compound, case, method, r_Al–F (bond formed during the reaction) [Å], Mayer bond order of the Al–F bond formed in the reaction
"gas-phase ligand-exchange intermediate (reactants WHF₅ + AlH₃, products WH₂F₄ + AlH₂F)", "singlet spin state, old bonds retained alongside the new", ωB97X-D3(BJ), 1.78, 0.67